Simulation summary

[LAK] LuNiB4 (Pbam), r2SCAN structure, axes c < a < b: specific Sharvin conductance, (111) plane = 0.539 ×10¹⁵ S/m²
[TASK] B19 IrW (Pmma, no. 51) (remark: not checked against measurements): specific Sharvin conductance, (001) plane = 0.803 ×10¹⁵ S/m², specific Sharvin conductance, (100) plane = 1.02 ×10¹⁵ S/m², specific Sharvin conductance, (010) plane = 1.01 ×10¹⁵ S/m², specific Sharvin conductance, (110) plane = 1.06 ×10¹⁵ S/m², specific Sharvin conductance, (101) plane = 0.966 ×10¹⁵ S/m², specific Sharvin conductance, (011) plane = 1.00 ×10¹⁵ S/m²
[DFT-HSE06] As₂CaPd₂ (I4/mmm, no. 139), structure optimized with r2SCAN: specific Sharvin conductance, (001) plane = 0.603 ×10¹⁵ S/m², specific Sharvin conductance, (100) plane = 0.463 ×10¹⁵ S/m², specific Sharvin conductance, (110) plane = 0.469 ×10¹⁵ S/m², specific Sharvin conductance, (101) plane = 0.488 ×10¹⁵ S/m², specific Sharvin conductance, (111) plane = 0.476 ×10¹⁵ S/m²
[r²SCAN + spin-orbit coupling] RhSiTa (Pnma, no. 62), r2SCAN-optimized geometry with lattice parameters b < a < c: specific Sharvin conductance, (001) plane = 0.121 ×10¹⁵ S/m², specific Sharvin conductance, (100) plane = 0.126 ×10¹⁵ S/m², specific Sharvin conductance, (010) plane = 0.152 ×10¹⁵ S/m², specific Sharvin conductance, (110) plane = 0.145 ×10¹⁵ S/m², specific Sharvin conductance, (101) plane = 0.122 ×10¹⁵ S/m², specific Sharvin conductance, (011) plane = 0.148 ×10¹⁵ S/m²